compound	system	method	remark	result
CHC(CF3)O adsorbate on Ir(100)	-	rev-vdW-DF2	-	net Bader charge on the adsorbate -0.71 e; work function change on adsorption (one adsorbate per 1.19 nm²) 0.03 eV; highest harmonic wavenumber of the adsorbate 3042 cm-1
atomic Cl adsorbed on Si-terminated NiSi2(111) precovered with 7.8 H per nm²	1.15 nm² cell	rev-vdW-DF2	-	net Bader charge on the adsorbate -0.72 e; work function change on adsorption 0.14 eV; highest harmonic wavenumber of the adsorbate 312 cm-1
NH2NH/Ru(10-15) precovered with dmpd at a density of 1.2 nm⁻²	1.69 nm² cell, dmpd: 2,4-dimethylpentadienyl	rev-vdW-DF2	-	net Bader charge on the adsorbate -0.33 e; work function change on adsorption -0.29 eV; highest harmonic wavenumber of the adsorbate 3338 cm-1
AlH(CH3) adsorbed on Al-terminated θ-CuAl2(001) precovered with 1.1 iPr-amd per nm²	1.83 nm² cell, iPr-amd: N,N'-diisopropylacetamidinate	rev-vdW-DF2	-	net Bader charge on the adsorbate -0.05 e; work function change on adsorption 0.09 eV; highest harmonic wavenumber of the adsorbate 3004 cm-1
O2 on GaN(10-10) with OH on all top Ga sites and H on all top N sites, one per site	molecularly adsorbed at 1.01 per nm²	r2SCAN+rVV10	-	net Bader charge on the adsorbate -0.01 e; vacuum level shift on adsorption -0.05 eV; magnitude of the adsorbate's Hirshfeld spin moment 1.97 μB
CO on Al/Co-terminated CoAl(110) at a CO precoverage of 6.6 per nm²	periodic surface cell of 0.91 square nanometres	rev-vdW-DF2	-	net Bader charge on the adsorbate -0.29 e; work function change on adsorption 0.06 eV; highest harmonic wavenumber of the adsorbate 1971 cm-1
adsorbed atomic N on (111)-oriented rhodium precovered with 1.9 × 10¹⁴ EtCp ligands/cm²	periodic surface cell of 1.57 square nanometres	rev-vdW-DF2	-	net Bader charge on the adsorbate -0.72 e; work function change on adsorption 0.04 eV; highest harmonic wavenumber of the adsorbate 522 cm-1
COOH adsorbed on PF3-precovered Mo(110) with 3.6 PF3 per nm²	periodic surface cell of 1.12 square nanometres	rev-vdW-DF2	-	net Bader charge on the adsorbate -0.72 e; work function change on adsorption 0.17 eV; highest harmonic wavenumber of the adsorbate 3501 cm-1
SiH2Cl2 adsorbed on Ru/Si-terminated CsCl-type RuSi(110) precovered with 7.2 Cl per nm²	0.97 nm² cell	rev-vdW-DF2	the layer rearranges into a higher form than its reference, and a lower one may exist	net Bader charge on the adsorbate 0.08 e; work function change on adsorption 0.02 eV; highest harmonic wavenumber of the adsorbate 1748 cm-1
Ni(CO)4 on Al/Ni-terminated NiAl(110) in the presence of preadsorbed CH3 (5.3 × 10¹⁴ cm⁻²)	periodic surface cell of 0.94 square nanometres	rev-vdW-DF2	-	net Bader charge on the adsorbate -1.03 e; work function change on adsorption 0.54 eV
Hf/N-terminated HfN(100) with adsorbed cyclo-C(CH)CHCHCHCH	-	rev-vdW-DF2	-	net Bader charge on the adsorbate -1.59 e; work function change on adsorption (one adsorbate per 1.03 nm²) 0.42 eV; highest harmonic wavenumber of the adsorbate 3127 cm-1
Ni(CO)4* on N(CH3)2-precovered Ni-terminated δ-Ni2Si(100) (cell axes ordered b < a < c, 2.9 N(CH3)2 per nm²)	periodic surface cell of 1.05 square nanometres	rev-vdW-DF2	the layer rearranges into a higher form than its reference, and a lower one may exist; an adsorbed state may be short-lived; it may split as it lands	net Bader charge on the adsorbate -0.86 e; work function change on adsorption 0.83 eV; highest harmonic wavenumber of the adsorbate 2031 cm-1
SiHCl3 adsorbed on Si-terminated Mo3Si(110) precovered with 5.9 I per nm²	periodic surface cell of 1.35 square nanometres	rev-vdW-DF2	-	net Bader charge on the adsorbate -0.02 e; work function change on adsorption -0.24 eV; highest harmonic wavenumber of the adsorbate 2236 cm-1
SiH3 adsorbed on Ni/Si-terminated NiSi(111) precovered with 2.6 PF3 per nm²	1.16 nm² cell	rev-vdW-DF2	-	net Bader charge on the adsorbate 0.09 e; work function change on adsorption -0.04 eV; highest harmonic wavenumber of the adsorbate 2167 cm-1
B2H6 on the clean rutile SnO2(110) surface	molecularly adsorbed at 0.78 per nm²	r2SCAN+rVV10	at best metastable, as a reacted form is lower in r2SCAN+rVV10	net Bader charge on the adsorbate 0.10 e; vacuum level shift on adsorption -0.54 eV